DFT results

According to DFT-r2SCAN, an O vacancy with added NH near the interface of amorphous HfO2 on amorphous In2O3 (2.0 angstroms inside the HfO2 (amorphous) from interface 1) (remark: one site in one model; shallow levels aren't counted; the passivant doesn't stay bonded at the defect; includes a wider rearrangement of the stack) has a stable charge with the Fermi level at the VBM of amorphous In2O3 of 4 e and a stable charge with the Fermi level at the CBM of amorphous In2O3 of 0.00 e.